Compound & Space group & Functional & Remark & Volume [Å^3/atom] \\
\hline
Ba7Sb3N2 & I4/mmm & PET-OMat-S (machine-learned potential) & - & 36 \\
carbon diselenide & Cmce & DFT-LDA & doubtful: it relaxed to a cell whose proportions differ from the given one's by over 8% & 25 \\
CrFe2Ru & P4mm & DFT (PBEsol) & not the ground state & 12 \\
ScWO4 & Cmmm & PET-OMAD-S (machine-learned potential) & - & 11 \\